Rh-Ni compound RhNi4 in I4/m; GGA-PBEsol; electron spin polarization in an energy window around EF: -36.90 %; maximum local spin moment: 0.737 Bohr magnetons
molybdenum cobalt nickel silicide Mo2CoNiSi2 in R3m; r²SCAN; DOS within ~0.4 eV of EF: 0.992 states/eV per atom
niobium germanide Nb5Ge in Cmmm, (010) face, 6.8 Å slab; GGA-PBEsol; DOS within ~0.2 eV of EF: 1.087 states/eV per atom
ZrSiTe in P4/nmm, sheet, 2 layers; r2SCAN+D3(BJ) (remark: doubtful); work function φ: 4.84 eV
copper tin antimonide Cu4SnSb in F-43m, Mg-on-Sn substitution, substituted fraction x = 1/4; PET-OMat-S (machine-learned potential); substitution energy E_sub: -1.12 eV
TiHfMg2P3N in C2/m; PBEsol+DMFT; highest long-lived on-site d-electron moment in the paramagnetic (PM) phase: 0.000 Bohr magnetons; maximum instantaneous local moment of a d shell: 1.452 Bohr magnetons; quasiparticle mass enhancement 1/Z: 1.069
Pt-Ni-Al compound PtNi5Al6 in Pmmm, neutral Pt-on-Al antisite (next to 6 Al and 8 Ni), 24-atom cell, chemical potentials of the pure elements; optB86b-vdW (remark: doubtful: it includes the strain energy of another functional's geometry); formation energy E_f: 0.51 eV
CaPtPdGa2 in I-4m2, Ge substituting for Ga, 1 in 10; WC; DOS within ~0.4 eV of EF: 0.473 states/eV per atom
cobalt silicide CoSi in Pnma, (100) face, 7.9 Å slab; PBEsol+DMFT; highest long-lived on-site d-electron moment in the paramagnetic (PM) phase: 0.474 Bohr magnetons; maximum instantaneous local moment of a d shell: 1.441 Bohr magnetons; quasiparticle mass enhancement 1/Z: 1.774
Mg-Ru-Ni-Ga compound MgRuNiGa in F-43m; r2SCAN+rVV10; average volume per atom: 13.1 Å³ per atom
La-Pd-Cu compound La3Pd8Cu in Cm, neutral La monovacancy (next to 4 La and 12 Pd), 36-atom cell, chemical potentials of the pure elements; HSE (remark: doubtful: it includes the strain energy of another functional's geometry); formation energy E_f: 2.53 eV
gadolinium copper oxide GdCuO2, (11-20)-oriented slab, with a thickness of about 7 Å, orientation given in the ordered crystal's own axes; r²SCAN; maximum local spin moment: 6.895 Bohr magnetons